Calculated properties

At the ωB97X-D3(BJ) level, the transition structure for formation of SiH₃I and AlH₂I via gas-phase ligand exchange of SiH₂I₂ with AlH₃ (singlet-state reaction) shows a length of the developing aluminum–iodine bond of 2.63 angstrom and a Mayer bond order of the forming Al-I bond of 0.62.